hcp Cd
functional: r²SCAN
heat of formation: 0.00 eV per atom
observed: Cd (α): formation enthalpy = -0.14 kcal/mol